Simulation summary

HISS predicts that a monoclinic SnHgAg2S3Te(010) slab (Cm) (4.1 Å thick) (remark: doubtful: it includes the strain energy of another functional's geometry) has a surface energy σ of 0.37 J m-2.
rMS-RPBEl gives a cubic InZnScMg(110) slab (F-43m) (21.6 Å thick) (remark: doubtful) an average DOS within approximately ±0.2 eV of the Fermi level of 0.384 states/eV per atom.
MACE-MPA-0 (machine-learned potential) predicts that a neutral vacancy on the Mg sublattice in tetragonal ZnMgO2 (I-42d) (+0.75% biaxial (001) strain, 32-atom supercell, elemental reference states) has a formation energy of 6.99 eV.
TM gives a neutral native Ta interstitial in trigonal PbTa2K3O9 (P-3m1) (30-atom host supercell, chemical potentials taken from the elemental phases) (remark: doubtful: it includes the strain energy of another functional's geometry) a formation energy of -3.81 eV.